Simulation summary

Ru-substituting Al at the [001] symmetric tilt Σ5 (310) grain boundary in CsCl-type RuAl, replacing Ru at a distance of 3.2 Å from the grain-boundary plane, 0.84 nm² per antisite atom by r2SCAN meta-GGA (remark: not checked against measurements) -> solute segregation energy, referenced to a substitutional site in bulk RuAl (negative values favour segregation) 0.37 eV